Calculations on Mg2LaNbO6 in C2/m with HSE06 yield an avg. NN distance at the Mg site (5 neighbors) of 2.026 Å.